Calculations on the pre-reactive complex of the abstraction VCl4 + SiCl3 → VCl3 + SiCl4 in the gas phase (2S+1 = 3) with PW6B95-D3(BJ)//ωB97X-D3(BJ) (remark: not checked against measurements) yield an enthalpy relative to the separated reactants at 298 K of -13.8 kJ/mol. With PBE0-D3(BJ)//ωB97X-D3(BJ), we obtain for the Nb(CH3O)F4···CH3OH precursor complex on the gas-phase protolysis pathway to Nb(CH3O)2F3 + HF (2S+1 = 1) (remark: not checked against measurements) an enthalpy relative to the separated reactants at 298 K of -82.6 kJ/mol. Calculations on an intermediate of the gas-phase reaction Hf(CH3O)(MeCp)2(CH3) + HOSiH2OSiH2OH → Hf(OSiH2OSiH2OH)(CH3O)(MeCp)(CH3) + MeCpH (singlet, whose only reacting bonds are the old H-O and the new H-C; path: direct proton transfer from the second OH; second reactant: a molecular model of a pair of neighbouring silanols; surface modeled: silica; MeCpH: 1-methylcyclopentadiene) with PW6B95-D3(BJ)//ωB97X-D3(BJ) (remark: not checked against measurements) yield an enthalpy relative to the separated reactants at 298 K of -59.7 kJ/mol. With PW6B95-D3(BJ)//ωB97X-D3(BJ), we obtain for the entrance-channel complex of the gas-phase HfH3I + SiH4 → HfH4 + SiH3I exchange reaction (2S+1 = 1) (remark: not checked against measurements) an enthalpy relative to the separated reactants at 298 K of -39.5 kJ/mol.